Simulation summary

We ran r2SCAN on Mg2Rh6N [Fm-3m] and found that its Im ε_inter at ħω = 3 eV is 11 and its Im ε_inter at ħω = 5 eV is 7.4. We ran HSE06 on Cs2Sr2NpS6 [C2/m, #12] and found that its calculated bandgap energy is 1.8 eV. When LaRh4Sn6 [I-42m, #121] is calculated with r2SCAN, the n(Sn 5s) per atom summed over filled states is 1.4, the E_F-referenced center of mass of the occupied Sn 5s partial DOS is -8.04 eV, the n(Sn 5p) per atom summed over filled states is 2.5 and the E_F-referenced center of mass of the occupied Sn 5p partial DOS is -3.53 eV. When CaLa2Ru [P21/m] is calculated with r2SCAN, the 44 component of the elastic stiffness tensor in Voigt notation is 11.3 GPa, the 55 component of the elastic stiffness tensor in Voigt notation is 4.0 GPa, the 66 component of the elastic stiffness tensor in Voigt notation is 21.2 GPa, the 15 component of the elastic stiffness tensor in Voigt notation is 0.3 GPa, the 25 component of the elastic stiffness tensor in Voigt notation is 1.0 GPa and the 35 component of the elastic stiffness tensor in Voigt notation is 1.8 GPa. When Mg30NiCrO32 [P4/mmm] is calculated with r2SCAN+U, the effective valence band density of states (300 K) is 5.4e+20 per cm³ and the separation of the two highest valence bands in the VBM spin channel is 1.75 eV. When Y2VB6 [P6/mmm, #191] is calculated with r2SCAN, the reflectivity at 450 nm is 40 %, the reflectivity at 550 nm is 45 %, the reflectivity at 633 nm is 46 % and the reflectivity at 650 nm is 46 %. We ran r2SCAN on YAgIn5 [P4/mmm, #123] and found that its hyperbolic window width is 0.00 eV and its avg. Im ε_inter for λ from 800 to 2500 nm is 48. We ran r2SCAN on Nb4Cr3Ru [Pmmm, #47] and found that its bare intraband plasma frequency ħω_p is 5.52 eV, its minimum unscreened ħω_p over polarizations is 5.01 eV, its lowest volume plasmon energy E_p is 11.01 eV, its solar absorptance of an opaque sample is 38 %, its luminous transmittance of a 10 nm thick film is 12 % and its hyperbolic window width is 0.00 eV. We ran r2SCAN on Ba6Pd2P [Pnnm, #58] and found that its average net Bader charge per Ba atom is 0.90 e, its average net Bader charge per Pd atom is -1.73 e and its average net Bader charge per P atom is -1.93 e. We ran r2SCAN on Sc2Mn3Co [Cmcm, #63] and found that its d ln μ/d ln V of the magnetic moment μ is 1.23 and its bulk modulus B is 84.3 GPa. We ran r2SCAN on La2Y2Co [C2/m] (remark: metallic, and in good metals electrons carry most of the heat) and found that its Pugh's ductility index (B/G) is 2.71, its longitudinal wave velocity is 2.94 km/s, its transverse speed of sound is 1.46 km/s, its average sound velocity is 1.64 km/s, its T_D is 156 K and its minimum lattice contribution to the thermal conductivity is 0.33 W/mK. We ran r2SCAN on InTa4Se8 [F-43m, #216] and found that its net μ_spin (SOC) is 0.00 μB per formula unit.